Crystal; Symmetry; Case; Theory; Result
YHOSe; P2_1/m; (001) plane strained biaxially by -3%; MACE-MPA-0+D3(BJ) (machine-learned potential); "energy relative to the unstrained cell 12.67 meV/atom; mean in-plane stress, positive in tension -4.130 GPa"
zinc telluride; F-43m; uniaxially strained by -0.8% along [111]; GGA-PBEsol; "energy relative to the unstrained cell 0.494 meV/atom; uniaxial stress, positive in tension -0.645 GPa"
Zn4SSe2Te; I-42m; -2% uniaxial strain along [001]; r²SCAN+rVV10+SOC; "energy relative to the unstrained cell 1.388 meV/atom; uniaxial stress, positive in tension -0.945 GPa"
Al5C3N; P6_3mc; uniaxially strained by -0.5% along [11-20]; GGA-PBEsol; "energy relative to the unstrained cell 0.255 meV/atom; uniaxial stress, positive in tension -1.446 GPa"
PtRuO4; Cmmm; (001) plane strained biaxially by -1.2%; SevenNet-0 (machine-learned potential); "energy relative to the unstrained cell 2.356 meV/atom; mean in-plane stress, positive in tension -2.814 GPa"
ordered Ga0.5Al0.5As; P3m1; under biaxial strain of +1.5% in the (0001) plane, other dimensions fixed; r²SCAN+D3(BJ); "energy relative to the unstrained cell 5.964 meV/atom; mean in-plane stress, positive in tension 2.719 GPa"
RbBrF2; P63/mmc; -2% biaxial strain in the (0001) plane; AM05; "energy relative to the unstrained cell 1.441 meV/atom; mean in-plane stress, positive in tension -0.423 GPa"
BeZnSeTe; Pmm2; +1% uniaxial strain along [001]; r²SCAN; "energy relative to the unstrained cell 0.453 meV/atom; uniaxial stress, positive in tension 0.673 GPa"
CdLi2I4; P-42m; (001) plane strained biaxially by +1.2%; SevenNet-0 (machine-learned potential); "energy relative to the unstrained cell 0.272 meV/atom; mean in-plane stress, positive in tension 0.100 GPa"
barium zincate; Cmcm; (001) plane strained biaxially by -0.5%; rigid-ion Morse (force field); "energy relative to the unstrained cell 0.495 meV/atom; mean in-plane stress, positive in tension -1.042 GPa"
ZnSc2GeN4; I-4; (110) plane strained biaxially by +0.8%; GGA-PBEsol; "energy relative to the unstrained cell 1.136 meV/atom; mean in-plane stress, positive in tension 1.804 GPa"
GaIn4P2Sb3; R3m; (0001) plane strained biaxially by -1%; LDA; "energy relative to the unstrained cell 2.146 meV/atom; mean in-plane stress, positive in tension -1.198 GPa"